{"formula": "bromellite (beryllium oxide)", "case": "Na_{Be} defect", "xc": "r²SCAN", "QTAIM charge of the Na atom with the defect in the -1 charge state [e]": 0.83}